DFT results

| Formula | Space group | Case | Functional | Calculated smallest direct gap [eV] |
|---|---|---|---|---|
| rhombohedral Al2AsSb | R3m | - | WC | 0.398 |
| monoclinic AgAlAs2P2 | C2 | external pressure of 0.5 GPa | HSE06@PBE | 1.887 |
| rhombohedral potassium hexafluoroarsenate | - | - | PBE0 | 7.984 |
| La2ScAlO6 | P4/mmm | - | r2SCAN+rVV10 | 3.380 |